| formula | space group | case | method | result |
|---|---|---|---|---|
| Hf2TiN3 | P2/m, monoclinic | - | PBE | mean density of states in a window of roughly ±0.4 eV centred on EF 0.384 states/eV per atom |
| Al3N2P | P3m1, trigonal | in the unit cell of Ga3N2P | PBEsol | mean density of states in a window of roughly ±0.4 eV centred on EF 0.065 states/eV per atom |
| NbW4GeSi9 | I4mm, tetragonal | - | PBE | mean density of states in a window of roughly ±0.4 eV centred on EF 0.205 states/eV per atom |
| Fe5B2Si | I4/mcm, tetragonal | ε_[001] = +1.5%, uniaxial | revTPSS | mean density of states in a window of roughly ±0.4 eV centred on EF 0.730 states/eV per atom; spin polarization near EF -38.44 %; maximum spin magnetic moment on a single atom 2.225 μ_B |